Calculated properties

crystal; symmetry; case; theory; remark; defect formation energy [eV]
Nb6C5N; P-31m, trigonal; neutral N-on-C antisite (N_C) (site 3 of 3), 36-atom cell, from the pure elements; r²SCAN; -; -1.62
Sn2Pt2S5Se3; Pm, monoclinic; neutral Sn monovacancy (V_Sn) (next to 5 S and 1 Se), 24-atom cell, from the pure elements; vdW-DF; doubtful: it includes the strain energy of another functional's geometry; 4.53